Calculated properties

Formula; Symmetry; Case; Theory; Remark; Result
trigonal In₂Mg₂S₅; P-3m1; temperature: 300, mass of: In, mass: 69.7; Boltzmann equation in r²SCAN+rVV10, with In's mass set to 69.7; -; "share of the lattice thermal conductivity that is tunnelling between modes at 300 K by the Boltzmann equation in r2SCAN, with one element's mass changed 2.96 %; share of the heat-carrying phonons' scattering that is by four-phonon collisions at 300 K by the Boltzmann equation in r2SCAN, with one element's mass changed 12.6 %; free path beyond which half of the heat is carried at 300 K by the Boltzmann equation in r2SCAN, with one element's mass changed 34.0 nm; lattice thermal conductivity along a at 300 K by the Boltzmann equation in r2SCAN, with one element's mass changed 8.52 W/(m K); lattice thermal conductivity along b at 300 K by the Boltzmann equation in r2SCAN, with one element's mass changed 8.52 W/(m K); lattice thermal conductivity along c at 300 K by the Boltzmann equation in r2SCAN, with one element's mass changed 1.45 W/(m K)"
melilite CoO₇Si₂Sr₂; -; -; r²SCAN+U; without LO-TO splitting; highest zone-center phonon 1010 cm⁻¹